Calculated properties

r²SCAN gives SrIr (Pnma) an E_form of -0.3 eV atom⁻¹.
HSE predicts that monoclinic BeMg2TeSeS (Cm, No. 8) has an E_form of -1.1 eV atom⁻¹.